rhombohedral LaAlO3 [#167], aluminum antisite on the lanthanum site (Al_La), in the growth that favours it most by r2SCAN with HSE06 band edges => formation energy with Fermi level at valence band top (charge +2) 1.87 eV, formation energy with Fermi level at valence band top (charge 0) 3.10 eV, formation energy with Fermi level at valence band top (charge -1) 8.00 eV, formation energy with Fermi level at valence band top (charge -2) 13.09 eV
V3Cr2Ni [P4/mmm] by r2SCAN+SOC => orbital moments (spins along c, Ni) 0.018 μB, orbital moments (spins along a, Cr) -0.005 μB, orbital moments (spins along a, Ni) 0.017 μB
Cr5Ir [#123] by r²SCAN => field gradient Vzz (Ir) -0.90 ×10²¹ V/m², field gradient's asymmetry (Ir) 0.00, quadrupole coupling size (Ir) 17.7 MHz, highest NQR line (Ir) 8.85 MHz
Fr2TlFeO4 [#82] by r2SCAN+SOC => orbital moments (spins along c, Fe) 0.010 μB, orbital moments (spins along a, Fe) 0.013 μB
Sn(101) contact to ML Bi2Se3 by r2SCAN+rVV10 with HSE06 band edges (remark: this method failed a lab check: a barrier's change between two contacts, against spectra) => electron barrier -0.892 eV
BaAu2O4 [I41/a], interstitial Ba, in equilibrium with the phases into which the crystal would decompose by r2SCAN with HSE06 band edges (remark: further charges may be stable) => formation energy with Fermi level at valence band top (charge +2) 2.40 eV, formation energy with Fermi level at valence band top (charge +1) 4.26 eV, formation energy with Fermi level at valence band top (charge 0) 5.50 eV
Ag3BiCd2O6 [C2/m] by GW (G0W0@HSE06) => calculated least direct gap 1.61 eV
Sr8PdCu2 [#12] by r2SCAN+rVV10 => net moment 0.00 μB per atom
Ta2MnNi9 [#123] by r2SCAN+SOC => orbital moments (spins along c, Mn) 0.017 μB, orbital moments (spins along a, Mn) 0.016 μB
LiAg5F8 [C2] by r2SCAN shifted to the HSE06 gap => refractive index at 589 nm 1.10
orthorhombic BiGaO3(100) on top of SiO2(110) [I-42d] by r2SCAN+rVV10 => work of separation 1.32 J/m², interface dipole -1.52 eV
Ge/In0.4375Al0.4375Ga0.125P on Ge(110) by HSE06+SOC (remark: this method failed a lab check: barrier for electrons) => electron barrier from the first layer into the second 0.258 eV
Ba4SrTe5 [R-3m], holes by r2SCAN+SOC => highest power factor over relaxation time (with a coefficient of at least 100 microvolt per K, 600 K) 13 ×10¹⁰ W/(m K² s)
LaCuHf2N4 [#63], vanadium replacing hafnium by r2SCAN with HSE06 band edges => transition level above valence band (+1/0) 0.62 eV, transition level below conduction band (+1/0) 0.38 eV
La5GaGe2 [I4/mcm] by r²SCAN => states at the Fermi level per eV per atom of its element (La 5d) 0.92, states at the Fermi level per eV per atom of its element (La 4f) 0.077, states at the Fermi level per eV per atom of its element (Ga 4s) 0.011, states at the Fermi level per eV per atom of its element (Ga 4p) 0.30, states at the Fermi level per eV per atom of its element (Ge 4s) 0.017, states at the Fermi level per eV per atom of its element (Ge 4p) 0.13
La3ZnAlS7 [#173] by GW (G0W0@r2SCAN) => calculated band gap 3.71 eV